First-principles data

## copper dialuminide [No. 140], Ca solute, chemical potentials bounded by the elemental phases or spontaneous vacancy formation, competing compounds not considered
PBEsol on r2SCAN geometries results
remark: the same calculation in r2SCAN missed its lab check; this route is in doubt
activation energy for Al-vacancy-mediated diffusion at equilibrium under Cu-rich conditions, referenced to the most stable site: 1.72 eV
activation energy for Al-vacancy-mediated diffusion at equilibrium under Al-rich conditions, referenced to the most stable site: 1.98 eV